First-principles data

Within PET-OMat-S (machine-learned potential), Fe6TaSi6 (P6/mmm) (remark: not the ground state) is found to have an average volume per atom of 12.0 Å^3/atom. GaIn2Sc3N6 (C2/m) was studied in LDA, where its average volume per atom equals 11.2 Å^3/atom.